Calculations on As3KMg4 (No. 166) (gap: HSE06, wavelength: 589, thickness: 500) with PBE with independent particles and HSE06's gap yield an independent-particle electronic dielectric constant of 7.77.
With vdW-DF3-opt2, we obtain for CaSnS2 (R-3m) a formation enthalpy of -1.36 eV per atom.
Calculations on LiO2Ti (No. 141) with DFT (PBEsol) yield a cell volume per atom of 8.5 Å3/atom.
With r²SCAN, of the electrons alone, at long wavelengths, we obtain for As2CaZn2 (No. 164) an optical refractive index of 3.291 and a n_max − n_min of 0.120.
With r²SCAN+rVV10 with independent particles and HSE06's gap, where absorption reaches 1 per μm, we obtain for Ba3HfS5 (No. 123) (remark: by direct transitions alone, 0.37 eV above the indirect gap) an absorption onset (α = 1 μm⁻¹) of 1.93 eV.
With r²SCAN+rVV10, we obtain for Br6NaPr2 (No. 147) a cell volume per atom of 27.9 Å3/atom.
With DFT (r2SCAN), we obtain for BaRe2O8 (I-4m2) an ε_inf of 2.45, a lowest zone-center optical phonon frequency of -33 cm-1 and a max. Gamma-point phonon frequency (incl. LO/TO splitting) of 1026 cm-1.
Calculations on CdI4Sn (No. 166) with DFT (r2SCAN) yield a maximum eigenvalue of the hole effective-mass tensor of 1.42 m₀, a vertical energy spacing from the valence band edge to the next band below of 0.12 eV, a minimum energy separation to the next conduction band for states near the CBM of 0.01 eV, a closest approach in energy of the top valence band to the next lower band around the VBM of 0.00 eV and a r2SCAN mean in-plane electron effective mass me* of 0.45 m₀.
Calculations on CaO3Sn (No. 161) with DFT (r2SCAN) yield a computed smallest direct band-gap energy Eg,dir of 3.26 eV.
With DFT (r2SCAN), we obtain for AgH2Pd2 (No. 164) a cell volume per atom of 11.0 Å3/atom.
Calculations on Na3LiTi2O6 (C2/m) with DFT (r2SCAN) yield a magnetic moment of 0.00 Bohr magnetons per atom.
Calculations on CaF3Tl (No. 62) with DD-r²SCANH with spin-orbit coupling yield a DD-r2SCANH minimum direct gap minus fundamental gap of 0.00 eV.